Task: estimate the DFT-PBEsol result for the band of the bend of OH bonded to Si (mixed with the motion of the slab's own bonds; the lower in wavenumber of 2 such; one mode per cell) at the reacting site after the step O-HfCl3* + MeNH2 → O-HfCl2(NHMe)* + HCl (earlier: HfCl4 binds at O-H and loses Cl as HCl) on hydroxylated (101) face of α-cristobalite SiO$_{2}$ with 4.9 OH nm⁻² present as single silanols (1.6 nm² cell) (remark: not checked against measurements; another conformer than in r2SCAN+rVV10; the product may have lower forms; less sure, as it couples to atoms that were held; rough, from few k-points).
Answer: in-plane infrared intensity I$_{x}$ + I$_{y}$ per cell 5.0 km/mol